The reaction La-O + H2 → La-H + H-O of one molecule with one La-O bond in La2O3 glass (at one 2.44 Å bond picked for a low transition state, with the attacked La bonded to 6 O, and the leaving O to 4 La at angles of 90°, 119° and 137° to the bond, in the product) was studied in r2SCAN+rVV10 (remark: a learned potential made the glass; other bonds change too; the attacked bond doesn't fully break), where its Bader charge on the attacked La atom equals 2.08 e, its q_Bader(leaving O) equals -1.37 e, its Bader charge on the attacking H atom of the molecule equals -0.64 e and its atoms-in-molecules (AIM) net charge of the transferred hydrogen equals 0.53 e.

Within r2SCAN+rVV10, the reaction La-O + CH3OH → La-OCH3 + H-O of one molecule with one La-O bond in La2Si2O7 glass (at one 2.74 Å bond picked as typical, with the attacked La bonded to 7 O, and the leaving O to 4 La at angles of 94°, 105° and 133° to the bond, at the transition state) (remark: a learned potential made the glass; other bonds change too) is found to have a Bader charge on the attacked La atom of 2.19 e, a q_Bader(leaving O) of -1.33 e, a net Bader charge on the reacting molecule's O of -1.28 e and an atoms-in-molecules (AIM) net charge of the transferred hydrogen of 0.67 e.